Ni [Fm-3m], 1/2⟨110⟩ 60° dislocation, Burgers vector 1/2⟨110⟩, line along ⟨110⟩, glide plane (111), dipole array with cores 21 Å apart by RPBE (remark: not checked against measurements) → lower bound of the signed atomic volume change (Voronoi, vs. bulk) at the core -3.2 %, upper limit of the per-atom Voronoi volume change with respect to the perfect crystal, core region 6.8 %, edge-component core width (25%–75% of the slip) 9.4 Å